Simulation summary

Within r2SCAN+rVV10, BaP₅ (P2₁/m) is found to have a formation energy of -0.51 eV per atom.
La₂RhP (Amm2) was studied in r2SCAN meta-GGA, where its formation energy equals -1.19 eV per atom.
Within r2SCAN meta-GGA, La₆Co₂Ru (C2/m) is found to have a formation energy of -0.05 eV per atom.
Within r2SCAN meta-GGA, Ni₁₂RhGa₃ (P4/mmm) is found to have a formation energy of -0.20 eV per atom.
ScNiSi₂ (Immm) was studied in r2SCAN meta-GGA, where its formation energy equals -0.75 eV per atom.
Within r2SCAN meta-GGA, CsPb₂GaF₈ (P-1) is found to have a formation energy of -2.75 eV per atom.
C₅H₅Br₂N₃ (Pbcn) was studied in r2SCAN+rVV10, where its formation energy equals -0.08 eV per atom.
Ca₂Cu₂Al (Immm) was studied in r2SCAN meta-GGA, where its formation energy equals -0.23 eV per atom.